Sc7Sn3C2 in Cmmm by r2SCAN => elastic constant C55 71.9 GPa, elastic constant C66 64.3 GPa
SrZn2O3 in Immm, orthorhombic by r2SCAN => elastic constant C44 86.3 GPa, elastic constant C55 42.0 GPa, elastic constant C66 65.0 GPa
LiYbW2O8 in P2/c, monoclinic by r2SCAN => elastic constant C46 14.7 GPa
C40H24N2Ni2O10 in P-1 by r2SCAN+rVV10 => elastic constant C44 4.0 GPa, elastic constant C55 17.5 GPa, elastic constant C66 6.9 GPa, elastic constant C14 5.2 GPa, elastic constant C15 -6.7 GPa, elastic constant C16 1.6 GPa
LuPdGe in Imm2 by r2SCAN => elastic constant C11 204 GPa, elastic constant C12 60.8 GPa, elastic constant C13 123 GPa, elastic constant C22 173 GPa, elastic constant C23 74.2 GPa, elastic constant C33 204 GPa
C13H9N5O2 in P-1 by r2SCAN+rVV10 => elastic constant C24 2.4 GPa, elastic constant C25 -0.2 GPa, elastic constant C26 -0.2 GPa, elastic constant C34 -7.8 GPa, elastic constant C35 -8.3 GPa, elastic constant C36 1.5 GPa
Ca3IrO6 in P21/c, monoclinic by r2SCAN => elastic constant C11 202 GPa, elastic constant C12 110 GPa, elastic constant C13 75.0 GPa, elastic constant C22 234 GPa, elastic constant C23 74.0 GPa, elastic constant C33 219 GPa
Ag2W2O7 in P-1 by r2SCAN => elastic constant C11 166 GPa, elastic constant C12 39.6 GPa, elastic constant C13 62.6 GPa, elastic constant C22 75.0 GPa, elastic constant C23 60.4 GPa, elastic constant C33 115 GPa
Zr2TiPd4As4 in Pm by r2SCAN => elastic constant C11 183 GPa, elastic constant C12 106 GPa, elastic constant C13 89.8 GPa, elastic constant C22 196 GPa, elastic constant C23 108 GPa, elastic constant C33 247 GPa
BaCl2 in P-62m by r2SCAN+rVV10 => elastic constant C11 63.4 GPa, elastic constant C12 31.8 GPa, elastic constant C13 27.7 GPa, elastic constant C33 56.4 GPa, elastic constant C44 19.5 GPa
Ni3AsS in Pmc21, orthorhombic by r2SCAN (remark: elastically unstable) => elastic constant C44 33.2 GPa, elastic constant C55 8.9 GPa, elastic constant C66 -16.5 GPa
InBr2Cl in C2, monoclinic by r2SCAN+rVV10 => elastic constant C46 -1.1 GPa
Er3Pd7P4 in C2/m, monoclinic by r2SCAN => elastic constant C44 69.4 GPa, elastic constant C55 52.8 GPa, elastic constant C66 62.7 GPa, elastic constant C15 -7.0 GPa, elastic constant C25 -2.6 GPa, elastic constant C35 6.7 GPa
Pd8Ga2P in P4/mmm by r2SCAN => elastic constant C11 236 GPa, elastic constant C12 160 GPa, elastic constant C13 145 GPa, elastic constant C33 235 GPa, elastic constant C44 68.9 GPa, elastic constant C66 92.3 GPa
AgZnBi in C2/m by r2SCAN+rVV10 => elastic constant C46 0.4 GPa
ordered BaSb0.5As0.5 in Cm, monoclinic by r2SCAN+rVV10 => elastic constant C11 74.0 GPa, elastic constant C12 9.5 GPa, elastic constant C13 23.9 GPa, elastic constant C22 64.1 GPa, elastic constant C23 24.9 GPa, elastic constant C33 53.2 GPa